AuBa₂O₃ (space group Immm) by HSE06 hybrid DFT → energy of formation -1.80 eV/atom
InPd₃ (space group Pm3̄m), [001] axis strained uniaxially by +1% by DFT-LDA → density of states within about 0.2 eV of the Fermi level 0.808 states/eV per atom, mean Fermi velocity 3.600 10⁵ m/s, energy relative to the unstrained cell 0.310 meV/atom, uniaxial stress, positive in tension 0.688 GPa